Computed values

With RPBE, we obtain for pseudomorphic Pd on bare c-TaN(100) (remark: the same calculation in r2SCAN+rVV10 missed its lab check on wetting; this method wrongly makes the bulk metal magnetic; depends on the slab's thickness, as the crystal is unstable; a layer relaxed to another structure in this method; includes a change of the substrate itself; a soft, vacancy-free slab, unlike the real crystal) an incremental formation energy per atom of layer 2 vs. unstrained bulk metal of -0.12 eV.